DFT results

1. monoclinic ordered Sc1.5Al1.5YN4 (space group Cm): GGA-PBE calculated smallest direct gap 1.281 eV
2. Na4MgCd (space group I422): PET-OMAD-S (machine-learned potential) elastic constant C44 6.77 GPa
3. orthorhombic tungsten molybdenum silicide (WMo2Si6) (space group C222), +3% isotropic strain within the (010) plane: r2SCAN meta-GGA lattice constant a 4.723 Å, lattice constant b 7.844 Å, lattice constant c 6.786 Å, density 7.191 g/cm³, mean distance to the nearest neighbour 2.601 Å, shortest distance from Si to its first shell of neighbours 2.593 Å
4. tetragonal ordered Hf0.5Zr0.5GeO4 (space group I-4), -4.5% isotropic strain within the (001) plane: GW (G0W0 from PBE) calculated band gap 6.27 eV
5. trigonal titanium tungsten nitride (TiWN) (space group P31m): GGA-PBE lattice constant a 5.139 Å, lattice constant c 4.807 Å, density 11.13 g/cm³, mean distance to the nearest neighbour 2.082 Å, shortest distance from W to its first shell of neighbours 2.073 Å, longest distance from W to its first shell of neighbours 2.113 Å
6. orthorhombic W2Mo intermetallic (space group Fmmm): GGA-PBE volume 16.0 Å³/atom
7. monoclinic ordered Sn0.5Si0.5O2 (space group Pc), +2% isotropic strain within the (001) plane: MACE-MPA-0 (machine-learned potential) energy relative to the unstrained cell 3.041 meV/atom, mean in-plane stress, positive in tension 1.435 GPa
8. tetragonal AgIn2Sn2 intermetallic (space group I4mm), -2.25% isotropic strain within the (001) plane: PW91 calculated band gap 0.00 eV
9. rhombohedral MnZnC2O6 (space group R-3): MS2 largest spin moment on one atom 4.453 μB
10. hexagonal ReSSe (space group P63mc): r2SCAN+rVV10 (remark: doubtful: it relaxed to a cell whose proportions differ from the given one's by over 8%) volume 19.6 Å³/atom
11. tetragonal BaTiO3 (space group P4mm), -3% strain applied along the [001] axis: GLLB-SC mean electron mass 0.86 m_e; vs measured: BaTiO3 (P4mm): electron mass = 6.5 m_e (n-type)
12. trigonal Hf2TiS3Se3 (space group P3m1): PBE0 calculated band gap 1.47 eV